{"compound": "bare monoclinic HfO2(-111)", "system": "surface O atom (bonded to 2 Hf, and to Mo of the adsorbate; 0.2 Å above the adsorbate-free surface's top heavy atom) beside intact adsorbed MoO2Cl2, coverage 0.76 per nm²", "method": "r²SCAN+rVV10", "smallest bonded O–Hf distance [Å]": 2.20, "longest O-Hf bond distance [Å]": 2.39, "distance from surface O to the bonded Mo atom of the adsorbate [Å]": 1.86}